When a Cu_Co center (16-fold site) in ZrCo5 (F-43m, no. 216) (substitution level 1/20) is calculated with DFT (PBEsol), the substitution energy is 0.0 eV.

When Nb substituting for Si in beta-MoSi2 (P6222) (1 in 18) is calculated with rev-vdW-DF2 (remark: doubtful: it includes the strain energy of another functional's geometry), the substitution energy is 1.9 eV.

We ran r²SCAN+rVV10 on Al substituting for Ni in MgNiSi (P4/nmm) (1 in 8) (remark: doubtful) and found that its substitution energy is 0.8 eV.

We ran SevenNet-l3i5 (machine-learned potential) on In substituting for Sn (site 2 of 3) in Sn3PtS3Se5 (P3m1) (1 in 9) (remark: doubtful: it includes the strain energy of another functional's geometry) and found that its substitution energy is 0.0 eV.

When P substituting for N (next to 3 Nb and 3 Ti) in ZrTiNb2N4 (P3m1) (1 in 16) is calculated with hybrid DFT (HSE06), the substitution energy is 3.2 eV.

When a Ni_Pt center in YPt2B (P3_212, no. 153) (substitution level 1/18) is calculated with AM05 (remark: doubtful: it includes the strain energy of another functional's geometry), the substitution energy is 1.0 eV.

We ran rVV10 on a Ca_Sn center in CdI2-type SnSe2 (substitution level 1/9) and found that its substitution energy is -1.4 eV.

When a Bi_Sn center in Ti3Sn (Pm-3m, no. 221) (substitution level 1/8) is calculated with hybrid DFT (HSE06), the substitution energy is 0.7 eV.

When a Mg_Zn center (site 2 of 2) in Zn3Sn2O7 (Cmc2_1, no. 36) (substitution level 1/12) is calculated with r²SCAN+rVV10+SOC (remark: doubtful: it includes the strain energy of another functional's geometry), the substitution energy is -2.7 eV.

We ran MACE-MPA-0 (machine-learned potential) on a P_C center in Ta3Al2C (P4_132, no. 213) (substitution level 1/4) and found that its substitution energy is 0.8 eV.

We ran hybrid DFT (HSE06) on In substituting for Si in PtNiSi (P4/nmm) (1 in 8) and found that its substitution energy is 1.7 eV.

We ran DFT (r2SCAN) on a Ni_Au center in L11-ordered AuCu (substitution level 1/16) and found that its substitution energy is 0.2 eV.

When a Mn_Co center in CoSi (P2_1/c, no. 14) (substitution level 1/16) is calculated with BEEF-vdW (remark: doubtful: it includes the strain energy of another functional's geometry), the substitution energy is 0.5 eV.

We ran optB88-vdW on a Ga_Ge center (site 5 of 8) in Sn3Ge8Si3 (Cm, no. 8) (substitution level 1/16) (remark: doubtful: it includes the strain energy of another functional's geometry) and found that its substitution energy is -0.1 eV.

We ran DFT-LDA on a Ga_Ta center in TaB2 (P-3m1, no. 164) (substitution level 1/18) (remark: doubtful: it includes the strain energy of another functional's geometry) and found that its substitution energy is 4.1 eV.

We ran r²SCAN+rVV10 on a Pd_Ru center in SrRu2P2 (I4/mmm, no. 139) (substitution level 1/10) and found that its substitution energy is 0.4 eV.

When a Sb_Hf center in CaLa2HfO6 (R3, no. 146) (substitution level 1/4) is calculated with DFT (r2SCAN), the substitution energy is 7.8 eV.

We ran OFR2 on Au substituting for Pd (site 1 of 4) in LaHf2Pd9 (P4/mmm) (1 in 18) (remark: doubtful: it includes the strain energy of another functional's geometry) and found that its substitution energy is 0.7 eV.

When Ru substituting for Fe (site 3 of 3) in W2Fe3Al2 (R3m) (1 in 12) is calculated with DFT (r2SCAN), the substitution energy is -0.5 eV.

When a S_Se center (site 1 of 3) in Sc6SbSe5 (C2/m, no. 12) (substitution level 1/20) is calculated with DFT-LDA (remark: doubtful: it includes the strain energy of another functional's geometry), the substitution energy is -0.9 eV.

We ran DFT (PBEsol) on a Co_Ru center in Ca2LaRuO6 (R-3, no. 148) (substitution level 1/4) (remark: doubtful) and found that its substitution energy is 1.5 eV.

When a Mg_Al center (site 3 of 3) in InGa4Al3N8 (Cm, no. 8) (substitution level 1/9) is calculated with DFT (PBEsol), the substitution energy is 3.0 eV.

We ran DFT (r2SCAN) on an Au_Ir center in Ti2IrSi2 (P4/mbm, no. 127) (substitution level 1/8) and found that its substitution energy is 1.8 eV.

When an In_Zn center in La2Rh3ZnP4 (P-4m2, no. 115) (substitution level 1/4) is calculated with vdW-DF-cx (remark: doubtful: it includes the strain energy of another functional's geometry), the substitution energy is 0.8 eV.